First-principles data

Q: What does DFT-PBEsol give for Sm-substituted polar orthorhombic HfO2 with Sm on 18.8% of cation sites and 4.69% of the O sites vacant to compensate it (at zero stress, single quasirandom Hf26Sm6O61 supercell without domain walls, tensor axes: 1 long axis, 3 along P (P = 0 in fluorite)) (remark: not checked against measurements; the polar phase is strongly distorted)?
A: The piezoelectric constant d33 is -1.6 pm/V, the piezoelectric constant d31 is 0.0 pm/V, the piezoelectric constant d32 is -0.4 pm/V, the piezoelectric constant d15 is 2.7 pm/V, the piezoelectric constant d24 is 8.5 pm/V and the piezoelectric constant d33,f of a clamped film (along c) is -1.55 pm/V.

Q: What does r2SCAN+rVV10 give for orthorhombic Pca2_1 HfO2 with Gd and Ce on 6.25% and 3.12% of the cation sites and compensating V_O on 1.56% of the O sites (at zero stress, single quasirandom Hf29Gd2CeO63 supercell without domain walls, tensor axes: 1 long axis, 3 along P (P = 0 in fluorite)) (remark: not checked against measurements)?
A: The piezoelectric constant d33 is -2.2 pm/V, the piezoelectric constant d31 is -1.8 pm/V, the piezoelectric constant d32 is -2.3 pm/V, the piezoelectric constant d15 is -1.8 pm/V, the piezoelectric constant d24 is 6.9 pm/V and the piezoelectric constant d33,f of a clamped film (along c) is -3.58 pm/V.

Q: What does DFT (LDA) give for HfO2:(V,N) in the polar Pca2₁ phase, 6.25% cation-site V and 3.12% anion-site N (at zero stress, single quasirandom Hf30V2O62N2 supercell without domain walls, tensor axes: 1 long axis, 3 along P (P = 0 in fluorite)) (remark: not checked against measurements)?
A: The piezoelectric constant d33 is -3.0 pm/V, the piezoelectric constant d31 is -4.8 pm/V, the piezoelectric constant d32 is -2.3 pm/V, the piezoelectric constant d15 is -5.2 pm/V, the piezoelectric constant d24 is 7.1 pm/V and the piezoelectric constant d33,f of a clamped film (along c) is -5.07 pm/V.

Q: What does DFT-r2SCAN give for Lu-substituted wurtzite AlN (33.3% cation-site substitution) (σ = 0, monodomain, single SQS configuration, Al32Lu16N48) (remark: the same calculation in r2SCAN+rVV10 missed its lab check)?
A: The piezoelectric constant d33 is 16.2 pm/V, the piezoelectric constant d31 is -6.5 pm/V, the piezoelectric constant d15 is -3.3 pm/V and the piezoelectric constant d33,f of a clamped film (along c) is 9.11 pm/V.